With LDA, we obtain for ordered Sn0.5Ge0.5S0.25Se0.75 in Pm a computed electronic band gap of 0.5 eV.
Calculations on FeCoNi2 in Pmma (-1.6% biaxial strain in the (001) plane) with MACE-MPA-0 (machine-learned potential) yield a volume of 11 Å³ per atom.
Calculations on ordered Si0.5Ge0.5 in P3m1 (+1.5% uniaxial strain along [0001]) with PBEsol yield a volume of 22 Å³ per atom.
Calculations on caesium germanium chloride in R3m with PBEsol+D3 (remark: doubtful: this method may have relaxed the cell to another structure than the given one) yield a Hill shear modulus of 17.66 GPa, a polycrystalline Young's modulus (Hill) of 43.43 GPa, a C11 of 50.03 GPa, a C12 of 14.23 GPa and a C13 of 17.51 GPa.
Calculations on SnGe2O6 in C222 (on the lattice of SnSi2O6) with PBEsol+D3(BJ) yield a computed electronic band gap of 2.8 eV.
With PBE, we obtain for La2YAlO6 in Pm (remark: doubtful) a directionally averaged hole effective mass (harmonic mean) of 2.513 m₀.
With r2SCAN, we obtain for HfZr3CN3 in R3m a volume of 12 Å³ per atom.
Calculations on CsRbLi4I6 in C2/m with PBEsol yield a volume of 35 Å³ per atom.